Calculated properties

- InGaZnO4 (amorphous, quench rate = 270 K/ps), In atom (bonded to 5 O; 3.75 Å from the defect) at an O vacancy holding one H (charge +1; as H on metal; the missing O was bonded to 1 In and 3 Zn; nearest metals Zn at 1.9 Å, Zn at 2.3 Å, In at 2.6 Å, Zn at 2.9 Å and Ga at 3.2 Å): r2SCAN meta-GGA (remark: such values missed their lab check, which had only other elements; a learned potential made the glass; includes a lasting rearrangement of the glass) quadrupole coupling C_Q of ¹¹⁵In -193 MHz, field-gradient asymmetry η 0.66
- amorphous InGaO_x (In/Ga = 1/1), In atom (bonded to 5 O; 2.62 Å from the defect) at an O vacancy holding two H (charge 0; as two H on metals; the missing O was bonded to 1 In and 2 Ga; nearest metals Ga at 1.9 Å, Ga at 2.0 Å, In at 2.2 Å, In at 3.5 Å and Ga at 3.7 Å): LAK on r2SCAN geometries (remark: such values missed their lab check, which had only other elements; a learned potential made the glass) quadrupole coupling C_Q of ¹¹⁵In -272 MHz
- amorphous In-Zn oxide (In:Zn = 2:1), In atom (bonded to 5 O; to 6 O without the defect; 2.17 Å from the defect) at an O vacancy (charge +2; the missing O was bonded to 3 In; nearest metals In at 2.2 Å, In at 2.2 Å, In at 2.8 Å, In at 3.3 Å and In at 3.6 Å): HSE06 on r2SCAN geometries (remark: such values missed their lab check, which had only other elements; a learned potential made the glass; includes a lasting rearrangement of the glass) quadrupole coupling C_Q of ¹¹⁵In 189 MHz
- a-InGaZnO (In:Ga:Zn = 10:1:1), In atom (neighbours O at 2.15, 2.16, 2.18, 2.22 and 2.61 Å; H at 1.90 Å; nearest metal In at 3.06 Å; 1.9 Å from the defect) at an O vacancy holding one H (charge +1; as H on metal; the missing O was bonded to 3 In; nearest metals In at 2.1 Å, In at 2.3 Å, In at 2.4 Å, In at 2.9 Å and Zn at 3.2 Å): r2SCAN meta-GGA (remark: such values missed their lab check, which had only other elements; a learned potential made the glass) quadrupole coupling C_Q of ¹¹⁵In 225 MHz, field-gradient asymmetry η 0.72